Calculated properties

the reaction CH2C* → CHC* + H* on Al/Sc-terminated Al3Sc(111); harmonic transition-state theory on r2SCAN+rVV10//rev-vdW-DF2 (remark: the same calculation in rev-vdW-DF2 missed its lab check on barriers); log10 of the forward rate coefficient in s⁻¹ at 200 °C: 3.8; log10 of the forward rate coefficient in s⁻¹ at 300 °C: 5.4; log10 of the forward rate coefficient in s⁻¹ at 400 °C: 6.6; 300 °C reverse rate constant per site at unit coverages, log10(k/s⁻¹): 5.0